DFT results

formula & symmetry & method & remark & result \\
\hline
CsYTeSe & R3m & PBEsol & doubtful & hole mass (harmonic mean over directions) 0.430 m_e \\
BaAg$_{4}$La & F-43m & AM05 & - & volume 23 Å³ per atom \\
CsTlO$_{2}$ & R-3m & MACE-MPA-0+D3(BJ) (machine-learned potential) & - & volume 18 Å³ per atom \\
Ga2 Mo1 Ta2 V1 & P-4m2 & HSE06 & without LO-TO splitting & top optical phonon 312 cm⁻¹ \\